Task: estimate the HSE06+D3 result for TiSe₂ (space group P6₃/mmc).
Answer: density 5.48 g/cm3 and ΔE vs. competing phases 132 meV/atom
Experimentally, TiSe2 (hexagonal, P-3m1) has a density of 5.26 g/cm³.

Q: What does r2SCAN give for Ti2NbO2N3 (space group Cmcm) (remark: without LO-TO splitting)?
A: The highest-frequency Γ mode without LO–TO splitting is 744 cm⁻¹.

Task: estimate the r2SCAN result for SrThAs₂ (space group R3̄m).
Answer: formation energy from the elements -1.6 eV/atom

Q: What does vdW-DF-cx give for Li₂PdF₄ (space group P1̄)?
A: The cell volume per atom is 13 Å³/atom.

Q: What does r²SCAN+rVV10 give for KVBr₆ (space group I4̄)?
A: The static dielectric constant is 20.

Task: estimate the r²SCAN with independent particles and HSE06's gap, where absorption reaches 1 per μm result for Cs₂Sn₃S₆ (space group C2/m) (gap: HSE06, wavelength: 490, thickness: 500) (remark: by direct transitions alone, 0.20 eV above the indirect gap).
Answer: photon energy at which the absorption coefficient reaches 1 μm⁻¹ 1.52 eV

Task: estimate the r2SCAN result for LaPtSi (space group P-6m2).
Answer: density 8.93 g/cm3, ΔE vs. competing phases 33 meV/atom, crystal binding energy relative to isolated atoms 5.98 eV/atom and total DOS at the Fermi energy 0.65 per eV per atom

Q: What does r²SCAN+rVV10 give for Na2LiSbSe3 (space group P212121)?
A: The computed band-gap energy is 2.3 eV.

Task: estimate the r²SCAN+D4 result for grumiplucite (Bi2HgS4) (space group C2/m).
Answer: electron DOS mass 0.31 m0, minimum energy separation to the next conduction band for states near the CBM 0.50 eV, minimum directional electron effective mass 0.24 m0, heaviest principal electron mass 0.54 m0, energy of the next band above the CBM at the same k-point, relative to the CBM 0.58 eV and hole DOS mass 0.78 m0

Q: What does HSE06 give for RbP4N7 (space group Pnma)?
A: The computed band-gap energy is 5.3 eV.

Task: estimate the r2SCAN result for ZrNiSi (space group Pnma).
Answer: density 6.63 g/cm3, ΔE vs. competing phases -36 meV/atom, crystal binding energy relative to isolated atoms 5.94 eV/atom and total DOS at the Fermi energy 0.16 per eV per atom

Task: estimate the r2SCAN result for V₂Ni (space group I4/mcm).
Answer: solar absorptivity of a planar surface 36 %, LSPR quality factor −ε′/ε″ (λ = 633 nm) 0.10, optical reflectivity at a wavelength of 633 nm 63 %, visible light transmittance of a film 10 nm thick 14 %, polarization contrast in reflectance at 633 nm 3 points and avg. imaginary dielectric constant from band-to-band transitions (800–2500 nm) 55.7

Task: estimate the HSE06 result for TlAlSe₂ (space group I4/mcm).
Answer: computed band-gap energy 1.0 eV

Task: estimate the HSE06 result for In2O2(CO3) (space group Cm).
Answer: magnetization M 0.0 Bohr magnetons per atom

Task: estimate the HSE06 result for Mo₂Sb₃BO₁₂ (space group C2/c).
Answer: computed band-gap energy 3.5 eV

Q: What does r²SCAN+rVV10 give for Li₂C₆I (space group R3m)?
A: The formation energy from the elements is -0.3 eV/atom.

Q: What does r²SCAN+rVV10 give for Ge₂S₃ (space group C2/c)?
A: The density is 3.66 g/cm3 and the crystal binding energy relative to isolated atoms is 3.72 eV/atom.

Q: What does r2SCAN give for double perovskite Na₂LiAlH₆?
A: The magnetization M is 0.0 Bohr magnetons per atom.

Q: What does r2SCAN give for LiNbN₂ (space group P6₃/mmc)?
A: The density is 5.00 g/cm3, the ΔE vs. competing phases is 74 meV/atom and the crystal binding energy relative to isolated atoms is 5.47 eV/atom.

Q: What does r2SCAN give for LiPSe3 (space group C2/m)?
A: The density is 3.77 g/cm3 and the crystal binding energy relative to isolated atoms is 3.02 eV/atom.

Task: estimate the r2SCAN result for BaPdBi2 (space group Cmcm).
Answer: √⟨v_F²⟩ 6.64 10⁵ m/s and ratio of the second-smallest to the smallest plasma frequency 1.6

Q: What does r2SCAN give for RbSc(SO₄)₂ (space group P3̄)?
A: The cell volume per atom is 15 Å³/atom.

Q: What does r2SCAN give for K₂Bi₂Ta₂WO₁₂ (space group R3̄)?
A: The density is 8.46 g/cm3, the ΔE vs. competing phases is 106 meV/atom and the crystal binding energy relative to isolated atoms is 5.67 eV/atom.

Task: estimate the phonons alone in PBEsol, at 300 K result for Ti₃VSn₂N₂ (space group P3m1).
Answer: 300 K mean free path of conduction electrons 6.0 nm

Task: estimate the r²SCAN+rVV10, averaged at 300 K result for InAl₃P₄ (space group R3m).
Answer: direction-averaged hole mass 0.74 m0

Q: What does r2SCAN give for KOH (space group Cmc2₁)?
A: The density is 2.29 g/cm3, the ΔE vs. competing phases is -184 meV/atom and the crystal binding energy relative to isolated atoms is 3.45 eV/atom.
Experiment gives KOH (P21/m) a cohesive energy of 980.82 kJ/mol (enthalpy of atomisation at 298.15 K). Experiment gives KOH (α, P21/m) a density of 2.12 g/cm³ (298 K).

Q: What does r2SCAN give for CaB6 (space group Pm-3m)?
A: The magnetization M is 0.0 Bohr magnetons per atom.

Q: What does r²SCAN, averaged at 300 K give for Li3Sb (space group Fm-3m)?
A: The direction-averaged hole mass is 0.36 m0.

Task: estimate the r²SCAN+rVV10 result for TaNbO₄Cl₂ (space group P2₁/m).
Answer: magnetization M 0.0 Bohr magnetons per atom

Task: estimate the r²SCAN+rVV10 result for BaCaMg₄Bi₄ (space group P2/m) (remark: without LO-TO splitting).
Answer: highest-frequency Γ mode without LO–TO splitting 257 cm⁻¹

Task: estimate the r2SCAN result for rock-salt TaC (space group Fm-3m).
Answer: electrical resistivity at 300 K 19 micro-ohm cm
Experimentally, it has a resistivity of 30 μΩ cm (fcc, 293 K).

Q: What does strained cells' levels (r²SCAN, without spin-orbit coupling) give for PdGeS3 (space group Pmma) (temperature: 300, bands: hse06, carriers: holes, doping: 19)?
A: The hole deformation potential is 1.4 eV.